DFT results

PBE gives a (110) film of TaAl (about 12 Å thick ({100} on the underlying cubic axes), with Co for the outermost Al) a vacuum work function of 4.09 eV.